- bixbyite In$_{2}$O$_{3}$, diffusion of interstitial F, 1- charge state: r²SCAN three-dimensional migration energy 1.77 eV
- zinc-blende ZnTe, diffusion of interstitial vanadium, neutral charge state, unpaired electrons: 3: HSE06 (remark: The search reached its limit of time before it had tried every likely hop, so a lower path is likelier than usual; In r2SCAN, at the highest saddle, a mostly filled level lies 0.31 eV above the host's conduction edge, so with that method's gap the defect may not hold this charge there; If the spin changes on the way, to 5 unpaired electrons, the barrier in r2SCAN could be as low as 0.73 eV; If the spin changes on the way, to 5 unpaired electrons, the barrier in HSE06 could be as low as 0.82 eV) three-dimensional migration energy 0.97 eV
- zinc-blende AlAs, diffusion of interstitial Zr, 1+ charge state, unpaired electrons: 3: r²SCAN (remark: If the spin changes on the way, to 1 unpaired electrons, the barrier in r2SCAN could be as low as 1.82 eV) three-dimensional diffusion barrier 2.31 eV
- 4H-SiC, vacancy-mediated Al diffusion on the Si sublattice, 1- charge state, unpaired electrons: 2: HSE06 (remark: this method missed its lab check) migration barrier in the (0 0 1) plane 5.40 eV
- FePtSb6 (space group C2/m), Sb migration by the vacancy mechanism, path: the easiest: r2SCAN+rVV10 on a learned potential's paths migration energy ΔE$_{m}$ 1.21 eV
- zinc-blende BN, vacancy-mediated Ti diffusion on the B sublattice, 2- charge state: HSE06 three-dimensional migration energy 5.04 eV
- MgB$_{9}$N (space group R$\bar{3}$m, rhombohedral), migration of the Mg vacancy, ion charge: 2, path: the easiest: r2SCAN on a learned potential's paths migration energy ΔE$_{m}$ 1.10 eV
- InGaAs2, Br migration by the interstitial mechanism, ordered zinc-blende, charge -1: RPA+ on r2SCAN's orbitals (remark: not checked against measurements) migration barrier in the (0 0 1) plane 1.00 eV
- hexagonal La$_{2}$O$_{3}$, vacancy-mediated Al diffusion on the La sublattice, 3- charge state: HSE06 (remark: The lowest form's or the saddle's largest moves, in the smaller cell and then in HSE06, add up to over 0.8 Å, so HSE06's value is less sure) migration barrier in the (0 0 1) plane 1.51 eV, highest saddle-point energy for solute jumps 1.36 eV
- ZnSe (space group F-43m), N migration by the interstitial mechanism, zinc-blende, charge 0, unpaired electrons: 1: HSE06 three-dimensional migration energy 1.37 eV
- ordered ferroelectric HfZrO$_{4}$, diffusion of interstitial As, 5+ charge state: HSE06 energy barrier for migration along [1 0 0] 2.76 eV
- ordered zinc-blende SiGe, diffusion of interstitial Sn, neutral charge state: HSE06 three-dimensional migration energy 1.21 eV
- wurtzite GaN, vacancy-mediated Y diffusion on the Ga sublattice, 3- charge state: HSE06 (remark: this method missed its lab check) migration barrier in the (0 0 1) plane 2.52 eV
- C, Zn migration by the interstitial mechanism, diamond-cubic, charge 0: CCSD(T) embedded in RPA+ (remark: At the lowest form the closed shell isn't the lowest electronic state; In r2SCAN, at the lowest form, the triplet lies only -0.04 eV from the closed shell before it relaxes, and no path was calculated in it; The program warned of embedding_orbital_count_uncertain) migration energy barrier in the [1 0 $\bar{1}$] direction 1.69 eV
- fluorite-type CaF$_{2}$, diffusion of interstitial Na, 1+ charge state: RPA+ on r2SCAN's orbitals (remark: this method missed its lab check) three-dimensional diffusion barrier 2.66 eV
- wurtzite BeO, vacancy-mediated Ca diffusion on the Be sublattice, 2- charge state: r²SCAN migration barrier in the (0 0 1) plane 2.25 eV, 3D migration energy E$_{m}$ (upper bound) 2.46 eV
- Ag3PS4 (space group P-43n), Ag migration by the vacancy mechanism, charge: 1, path: the easiest: r2SCAN on a learned potential's paths migration energy ΔE$_{m}$ 0.16 eV
- SrBi2O6 (space group P-31m), Sr migration by the vacancy mechanism, charge: 2, path: the easiest: HSE06 on a learned potential's paths migration energy ΔE$_{m}$ 2.39 eV
- β-Ga$_{2}$O$_{3}$, diffusion of interstitial Ni, 1+ charge state, unpaired electrons: 1: r²SCAN energy barrier for migration along [0 1 0] 0.08 eV, upper-bound migration energy E$_{m}$ parallel to the (2 0 $\bar{1}$) plane 1.36 eV, 3D migration energy E$_{m}$ (upper bound) 1.66 eV
- Cu$_{2}$MgGeSe$_{4}$ (space group I$\bar{4}$2m, tetragonal), diffusion of interstitial Cu, ion charge: 1, path: the easiest: HSE06 on a learned potential's paths migration energy ΔE$_{m}$ 0.39 eV
- monoclinic ZrO$_{2}$, diffusion of interstitial Pt, 2+ charge state: RPA+ on r2SCAN's orbitals (remark: this method missed its lab check) migration energy barrier in the [1 0 1] direction 3.85 eV
- NiSi2 (space group Fm-3m), Si migration by the interstitial mechanism, path: the easiest: r2SCAN on a learned potential's paths migration energy ΔE$_{m}$ 0.62 eV
- zircon-type HfSiO$_{4}$, vacancy-mediated N diffusion on the O sublattice, 1+ charge state: HSE06 (remark: In r2SCAN a form with the empty site further from the guest, or the host further rearranged, lies up to 0.4 eV below the lowest compact form) energy barrier for migration along [1 0 0] 2.19 eV, highest saddle-point energy for solute jumps 2.12 eV
- zinc-blende BAs, diffusion of interstitial In, 1+ charge state: r²SCAN (remark: In r2SCAN another form that isn't compact lies up to 0.4 eV below the one that the barrier counts from; this method missed its lab check) activation energy for migration at least along [1 0 0] 2.36 eV